Q: What does PET-MAD-S 1.6 (machine-learned potential) give for YBi2 [Cmce] (sheared by +3.6% between the [001] and [100] axes)?
A: The ΔE vs. the undeformed cell is 2.012 meV atom⁻¹ and the shearing stress (τ) is 0.586 GPa.

Task: estimate the DFT (PBE) result for Mg3CdZn4O8 [Pm] (+2.4% biaxial strain in the (001) plane, other dimensions held).
Answer: ΔE vs. the undeformed cell 11.01 meV atom⁻¹ and avg. in-plane stress (+ = tension) 5.742 GPa

Q: What does MACE-MPA-0+D3(BJ) (machine-learned potential) give for Zn6S3SeTe2 [P3m1] (-1.6% (0001) biaxial strain)?
A: The ΔE vs. the undeformed cell is 4.181 meV atom⁻¹ and the avg. in-plane stress (+ = tension) is -1.877 GPa.

Q: What does CHGNet 0.3.0 (machine-learned potential) give for KO3Br [R3m] (-1% (0001) biaxial strain)?
A: The ΔE vs. the undeformed cell is 0.318 meV atom⁻¹ and the avg. in-plane stress (+ = tension) is -0.274 GPa.

Task: estimate the DFT (PBE) result for 10H-ZnS (+3% uniaxial deformation along [0001]).
Answer: ΔE vs. the undeformed cell 6.335 meV atom⁻¹ and axial stress under uniaxial loading (tensile positive) 3.366 GPa

Task: estimate the DFT (PBE) result for GeSi2O6 [C2] (+1.5% (100) biaxial strain, out-of-plane dimension fixed).
Answer: ΔE vs. the undeformed cell 1.556 meV atom⁻¹ and avg. in-plane stress (+ = tension) 1.442 GPa

Task: estimate the PET-OMat-S (machine-learned potential) result for cubic spinel CuCr2O4 (+1.5% (111) biaxial strain, out-of-plane dimension fixed).
Answer: ΔE vs. the undeformed cell 5.749 meV atom⁻¹ and avg. in-plane stress (+ = tension) 5.476 GPa

Task: estimate the EAM (force field) result for ordered W0.5Mo0.5 [Pmm2] (+2.4% uniaxial deformation along [010]).
Answer: ΔE vs. the undeformed cell 9.963 meV atom⁻¹ and axial stress under uniaxial loading (tensile positive) 8.426 GPa